First-principles data

Sc4Pt3Ag (R-3m), Ti substituting for Sc (8-fold site), 1 in 16 by PET-OMat-S (machine-learned potential) => substitution energy 0.80 eV
AsHfPZr (P6_3mc), antimony substitutional on phosphorus, 1 in 8 by HSE06 => substitution energy 2.70 eV
YSeO3F (P21/c), S substituting for Se, 1 in 4 by r2SCAN => substitution energy -1.02 eV
lanthanum palladium silver silicide La2Pd4AgSi3 (P-4m2), lithium substitutional on palladium (site 2 of 3), 1 in 16 by AM05 (remark: doubtful: it includes the strain energy of another functional's geometry) => substitution energy 1.29 eV
Fe2CoGe (F-43m), Ga substituting for Co, 1 in 8 by SevenNet-l3i5 (machine-learned potential) => substitution energy 0.95 eV
Au-Ag compound AuAg2 (Fddd), palladium substitutional on gold, 1 in 8 by rev-vdW-DF2 (remark: doubtful: it includes the strain energy of another functional's geometry) => substitution energy -0.06 eV
antifluorite lithia, hydrogen substitutional on oxygen, 1 in 16 by r²SCAN+D3(BJ) => substitution energy 8.23 eV
Co7Ge3Si (P3m1), nickel substitutional on cobalt (next to 6 Co, 2 Ge and 3 Si), 1 in 21 by PBEsol => substitution energy -0.19 eV